Simulation summary

- tetragonal HgKBrCl (I4/mmm, tetragonal): r2SCAN+rVV10 calculated density 5.02 g cm⁻³, decomposition energy ΔE$_{d}$ (compound minus competing phases) 164 meV atom⁻¹, E$_{coh}$ per atom 2.34 eV/atom